First-principles data

Task: estimate the HSE06 hybrid DFT result for Cs₂V₂Te₂S in Cmmm.
Answer: theoretical minimum direct energy gap 2.23 eV

Q: What does r2SCAN meta-GGA give for Sr₃Au₂O₄ in P-1?
A: The heat of formation is -1.90 eV/atom.

Q: What does DFT (PBEsol) give for Nb₂Mn₃Be in R-3m?
A: The magnetic moment is 0.00 μB/atom.

Q: What does r²SCAN+rVV10 give for ZnGeSiO5 in P2/c?
A: The V/N is 14.7 A^3/atom.

Q: What does r2SCAN meta-GGA give for NiAs-type IrSn in P63/mmc?
A: The mass density is 13.30 g/cm^3, the formation energy with respect to competing phases is -20 meV/atom, the crystal binding energy relative to isolated atoms is 5.45 eV/atom and the D(E_F) is 0.37 per eV per atom.

Q: What does r2SCAN meta-GGA give for Ba₃P₂F₄ in C222?
A: The shear modulus is 19 GPa and the E-modulus is 51 GPa.

Task: estimate the r²SCAN+rVV10 result for Bi₂ZrO₅ in R-3m.
Answer: mass density 9.06 g/cm^3, formation energy with respect to competing phases 100 meV/atom and crystal binding energy relative to isolated atoms 5.33 eV/atom

Q: What does PBEsol+DMFT at 600 K with a fixed double counting, paramagnetic give for TcMn₂B in Cmcm (double counting: fixed, bands: pbesol, kelvin: 600)?
A: The paramagnetic DMFT band gap is 0.0 eV, the m*/m_DFT from DMFT is 2.66, the DMFT Sommerfeld coefficient per mole of formula units is 33.7 mJ/(mol K²), the largest PM-state long-lived site magnetic moment along one axis calculated with DMFT is 1.24 μB and the largest DMFT instantaneous local moment m_inst along the spin quantisation axis is 2.34 μB.

Task: estimate the r2SCAN meta-GGA result for PtAgC in P-1.
Answer: mass density 12.06 g/cm^3, formation energy with respect to competing phases 90 meV/atom, crystal binding energy relative to isolated atoms 5.35 eV/atom and D(E_F) 0.30 per eV per atom

Task: estimate the r2SCAN meta-GGA result for La2Be2GeSi in P63mc.
Answer: largest atomic magnetic moment 0.20 μB, spontaneous magnetization 0.12 T and abs((N_↑ − N_↓)/(N_↑ + N_↓)) at E_F 31 %

Q: What does r2SCAN meta-GGA give for PtAl₄Ge₅ in Cmcm?
A: The heat of formation is -0.29 eV/atom.

Task: estimate the r²SCAN+U result for NaCa₆Ni₃O₁₂ in C2.
Answer: magnetic moment 0.00 μB/atom